| Compound | Space group | Method | Result | measured |
|---|---|---|---|---|
| TlCeO(PO4) | C2/c | r2SCAN + spin-orbit coupling | valence spin splitting 0.00 meV; valence spin splitting coefficient α 0.00 eV Å; conduction spin splitting 0.00 meV; conduction spin splitting coefficient α 0.00 eV Å | - |
| LaRh2Bi3 | Pmc21 | r2SCAN meta-GGA | electrons per atom (filled shells, La 5d) 2.2; band centre from the Fermi level (filled shells, La 5d) -2.45 eV; electrons per atom (filled shells, La 4f) 0.2; band centre from the Fermi level (filled shells, La 4f) -1.76 eV; electrons per atom (filled shells, Rh 4d) 8.5; band centre from the Fermi level (filled shells, Rh 4d) -2.14 eV | - |
| K2PtN4O8Br2 | P21/c, #14 | r2SCAN meta-GGA | electrons per atom (filled shells, Br 4p) 5.4; band centre from the valence band top (filled shells, Br 4p) -1.27 eV; electrons per atom (filled shells, O 2p) 4.4; band centre from the valence band top (filled shells, O 2p) -3.69 eV | - |
| Pd2Ca5Si | I4/mcm, #140 | r2SCAN meta-GGA | nearest neighbours (Pd–Pd) 2.69 Å; nearest neighbours (Ca–Pd) 3.00 Å; nearest neighbours (Ca–Si) 3.23 Å | - |
| TaCo2Al5 | I4/mmm | r2SCAN meta-GGA | shear modulus 117 GPa; Young's modulus 283 GPa; Poisson ratio 0.21; density 6.68 g/cm³; hydrostatic bulk modulus 161 GPa; universal anisotropy index 0.11 | - |
| ZnCu2Pt5Y2 | P4/mbm, #127 | r2SCAN meta-GGA | absorption of a small sphere in water (400 to 700 nm) 16 μm²/μm³; absorption of a small sphere in water (700 to 1350 nm) 4.0 μm²/μm³ | - |
| Zn5Cu4 | I4/mmm, #139 | r2SCAN meta-GGA | resistivity times mean free path along worst axis 8.48 ×10⁻¹⁶ Ω m² | - |
| Ce3S4 | I-43d | r2SCAN meta-GGA | site moments (Ce) 1.16 μB | - |
| Cm2TeS2 | P-3m1, #164 | r2SCAN+rVV10 shifted to the HSE06 gap | refractive index at 589 nm (across c) 3.05; refractive index at 589 nm (along c) 3.00 | - |
| LaCaGe | P-62m, #189 | r2SCAN meta-GGA | electrons per atom (filled shells, La 5d) 2.3; band centre from the Fermi level (filled shells, La 5d) -1.37 eV; electrons per atom (filled shells, La 4f) 0.1; band centre from the Fermi level (filled shells, La 4f) -1.02 eV; electrons per atom (filled shells, Ge 4s) 1.5; band centre from the Fermi level (filled shells, Ge 4s) -7.79 eV | - |
| TaMn2Na3S6 | C2/m, #12 | r2SCAN meta-GGA | electron density of states mass 2.2 m_e; effective density of conduction states at 300 K 8.3e+19 per cm³; distance to the next conduction band of its spin 0.32 eV; hole mass 1.1 m_e; hole density of states mass 1.1 m_e; effective density of valence states at 300 K 2.9e+19 per cm³ | - |
| ScCo2BC | Cmcm | r2SCAN meta-GGA | interband ε2 (0.5 eV) 59; interband ε2 (0.75 eV) 34; interband ε2 (1 eV) 35; interband ε2 (1.25 eV) 32; interband ε2 (1.5 eV) 27; interband ε2 (2 eV) 21 | - |
| Al2Ir2Si | P-3m1, #164 | r2SCAN meta-GGA | mean Bader charge (Ir) -2.68 e; mean Bader charge (Al) 2.14 e; mean Bader charge (Si) 1.08 e | - |
| NpHgTl2Cl6 | R3, #146 | r2SCAN+rVV10 shifted to the HSE06 gap | refractive index at long wavelengths 1.89; electronic permittivity 3.57; refractive index at 589 nm 1.95; birefringence at long wavelengths 0.068; birefringence at 589 nm 0.082; Abbe number 16 | - |
| Pt10LaCa | Pmmm, #47 | r2SCAN meta-GGA | states at the Fermi level 0.64 per eV per atom | - |
| AlCuGeS4 | I-4, #82 | r2SCAN meta-GGA | electron mass (in the ab plane) 0.95 m_e; electron mass (along c) 0.83 m_e | - |
| Bi2Sn5In2 | C2/m, #12 | r2SCAN+rVV10 | colour CIELAB (L*) 92; colour CIELAB (a*) 0.00; colour CIELAB (b*) -1; colour CIELAB (C*) 1 | - |
| CoMgKCl6 | P312, #149 | r2SCAN+U+rVV10 | mean Bader basin volume (K) 21.6 Å³; mean Bader basin volume (Mg) 5.4 Å³; mean Bader basin volume (Co) 8.7 Å³; mean Bader basin volume (Cl) 30.1 Å³ | - |
| SnTaRh2 | I4/mmm, #139 | r2SCAN meta-GGA | resistivity times mean free path along worst axis 16.9 ×10⁻¹⁶ Ω m²; spin polarisation of current 20 % | - |
| PdBiSbO6 | P-31c, #163 | r2SCAN meta-GGA | mean Bader basin volume (Bi) 17.7 Å³; mean Bader basin volume (Pd) 10.9 Å³; mean Bader basin volume (Sb) 9.1 Å³; mean Bader basin volume (O) 13.5 Å³ | - |
| IrLa3As | Cmcm, #63 | r2SCAN+rVV10 | states at Fermi level with spin-orbit coupling 0.63 per eV per atom | - |
| In3PbCs3Br8 | R-3m, #166 | r2SCAN+rVV10 | electron mass (in the ab plane) 0.42 m_e; electron mass (along c) 1.1 m_e | - |
| BaCN2 | R-3m, #166 | r2SCAN meta-GGA | energy above hull 10 meV/atom; cohesive energy 5.74 eV/atom; density 3.60 g/cm³ | BaCN2 (orthorhombic, Pn21a or Pnma): density 3.11 g/cm³ (single crystal, X-ray density, X-ray diffraction) |
| PaAcBa2As4 | P2/m, #10 | r2SCAN+rVV10 | mean electron effective mass 0.44 electron masses | - |
| TiYSi | Pnma, #62 | r2SCAN meta-GGA | net magnetic moment 0.6 μB per atom | - |
| AgLaAsF | P4/nmm, #129 | r2SCAN meta-GGA | hole mass (in the ab plane) 0.22 m_e; hole mass (along c) 3.4 m_e | - |
| YLa4Sb5 | I4/m, #87 | r2SCAN+rVV10 | absorption of a small sphere in water (400 to 700 nm) 12 μm²/μm³; absorption of a small sphere in water (700 to 1350 nm) 4.9 μm²/μm³ | - |
| V2UK3Se6 | C2/m, #12 | r2SCAN+rVV10 | formation energy -1.4 eV per atom | - |
| MgIn4GeSe8 | R3m | r2SCAN+rVV10 | nearest neighbours (Mg–Se) 2.57 Å; nearest neighbours (In–Se) 2.59 Å; nearest neighbours (Ge–Se) 2.73 Å | - |
| Ga2Pt2LaCa | P-3m1, #164 | r2SCAN meta-GGA | formation energy -1.0 eV per atom | - |
| RhYO3 | Cmcm, #63 | r2SCAN meta-GGA | distance to the next valence band 0.41 eV | - |
| NpNa2RbBr6 | R3, #146 | r2SCAN+rVV10 | formation energy -1.9 eV per atom | - |